Calculated properties

reaction SiHCl3* → SiHCl2* + Cl* on Si-terminated PtSi(011) (axes b < a < c) precovered with 3.8 PF3 per nm², supercell area of 1.58 nm²
functional: r2SCAN+rVV10//rev-vdW-DF2
remark: the same calculation in rev-vdW-DF2 missed its lab check on clean surfaces' barriers; the layer has a lower arrangement that the search missed; the barrier may be too high, as the path starts above the reactants' lowest state; the layer rearranges into a higher form than its reference, and a lower one may exist; the saddle is mainly another motion than the bond's breaking
barrier height from the adsorbed reactant to the transition state: 0.68 eV
energy of the activated complex relative to the reactant in the gas phase: 0.21 eV

wurtzite zinc oxide, Sb-for-Zn substitution (Sb<sub>Zn</sub>), q = +2, S = 1/2, no electron-phonon scattering, orientational average
functional: PBEsol (partly with r2SCAN force constants) + T-matrix and Boltzmann transport
remark: the same calculation in r2SCAN missed its lab check on dopants that give free carriers; the defect's scattering is probably a little low; leaves out scattering by the defect's spin or reorientation
defect concentration for a 10% reduction in lattice thermal conductivity at 300 K: 5e+18 per cm³
defect concentration for a 50% reduction in lattice thermal conductivity at 300 K: 8.3e+19 per cm³

beta-gallium oxide [No. 12], H–Be defect pair (H<sub>i</sub>–Be<sub>Ga</sub>), charge 0, on the Ga site with 4 O at 1.84 to 1.87 Å, atom: Be with 4 O at 1.60 to 1.94 Å, part of the defect
functional: r2SCAN ΔSCF
remark: such values missed their lab check, which had only other elements; functionals differ on Be's initial-state shifts
Be 1s BE shift due to initial-state effects, relative to the Be-on-Ga defect at q = -1: 0.53 eV
core-hole screening contribution to the Be 1s binding-energy shift with respect to substitutional Be_Ga with charge -1: 0.09 eV

a shorted capacitor of polar (Pca21) Hf0.5Zr0.5O2 (001) between W(110) electrodes, 8 cation planes thick, ordered alloy, bcc W strained to fit the film, abrupt single-domain model, polarization counted from cubic fluorite, polarized from bottom to top, with one added H atom between cation planes 3 and 4 from the bottom, one per 79 Å², neutral cell, planes counted from the interface that the polarization points away from
functional: r2SCAN+rVV10
remark: not checked against measurements
average Bader charge of the cations in cation plane 7: 2.66 e
average Bader charge of the cations in cation plane 8: 2.26 e

interstitial H near the interface of HfO2 on In-terminated InP(001), 6.2 Å into the InP from interface 2, the lower cation-terminated (001) face of InP against HfO2, bonded to 1 P at charge +1, bonded to 1 In at charge -1
functional: TASK
remark: one site in one model; a metastable level in HSE06; its depth differs with its charge; the same calculation in HSE06 missed its lab check
Fermi level position above the InP VBM where the stable charge state changes between +1 and 0: 1.62 eV
Fermi level position above the InP VBM where the stable charge state changes between 0 and -1: 0.74 eV

SiO<sub>2</sub> on a 4H-SiC(1-100) substrate, C atom (bonded to 1 C at 1.66 Å and 3 Si at 1.88 to 1.94 Å; bonded to the added C; 1.3 Å into the 4H-SiC from the interface) at C on Si's site (charge 0; 2.0 Å into the 4H-SiC from the interface) in a stack
functional: HSE06 ΔSCF
remark: atoms' shifts narrowly missed their lab check; one small model of the interface
C 1s BE shift (reference: mean peak position inside defect-free 4H-SiC): 0.73 eV

Ag(100) + 18.1 F/nm² (adsorbed on the bare surface), 1.33 nm² supercell
functional: rev-vdW-DF2//r2SCAN+rVV10
remark: a rebuilt layer, which a real surface needn't reach; r2SCAN+rVV10 missed its lab check on level shifts
electron work function: 6.39 eV
modification-induced work function change, ΔΦ: 1.87 eV

bare Al(111) surface, ordered monolayer of the thiol C11H24S (R-SH → RS* + ½ H2, R = undecyl), 4.84 molecules per square nanometre, with 1 in the computational cell
functional: optB88-vdW on rev-vdW-DF2 geometries
remark: not checked against measurements; noisy by about 0.05 eV
work function of the unfunctionalized surface: 4.26 eV

one tungsten atom on an unsupported, defect-free hexagonal bilayer of SiO<sub>2</sub>
functional: RPBE on r2SCAN+rVV10 geometries
remark: not checked against measurements; the top is a crossing of two electronic states; a lower site may be missing; assumes that the spin changes freely
ΔE‡ for passage through the sheet from the most stable site: 2.47 eV

amorphous La2Hf2O7, reaction La-O + HF → La-F + H-O of one molecule with one La-O bond, at one 2.39 Å bond picked for a low transition state, with the attacked La bonded to 8 O, and the leaving O to 1 Hf and 2 La at angles of 100° and 115° to the bond
functional: r2SCAN+rVV10
remark: a learned potential made the glass; other bonds change too; the molecule falls apart with no barrier; the attacked bond doesn't fully break; the energy may include a settling of the glass
ZPE correction to the reaction energy (from the gas-phase molecule and pristine glass): 0.08 eV

H<sub>3</sub>PO<sub>4</sub> attack on a Si(OSiH<sub>3</sub>)(OH)<sub>2</sub>-OSiH<sub>3</sub> cluster representing SiO<sub>2</sub> with Si–O bond rupture in aqueous medium, 2 extra explicit H2O, [etchant] = 1 M, associative pathway
functional: PBE0-D3(BJ)/SMD//B3LYP-D4
remark: this method missed its lab check; in ωB97M-V/SMD it lies below a neighboring minimum, so is no barrier from that side
Gibbs energy ΔG of the Si–O bond-breaking transition state TS3 at 25 °C referenced to infinitely separated reactants: 59.7 kJ/mol

silicon carbide (SiC) [No. 186], Na occupying an interstitial site at a (4,1) stacking fault lying in the (0001) plane, polytype 4H, Zhdanov numbers along the outward normal of the Si face, net charge +1
functional: HSE06 on r2SCAN geometries (VASP)
remark: not checked against measurements; uncertain by about 0.005 eV from the potential step across the fault
E<sub>seg</sub> to the most favorable site near the polar fault's center, referenced to the side where the guest is lower in energy (negative = binding): 0.121 eV